Simulation summary

CrH$_2$Br$_6$ in C2/c was studied in HSE06 hybrid DFT, where its calculated least direct gap equals 1.65 eV.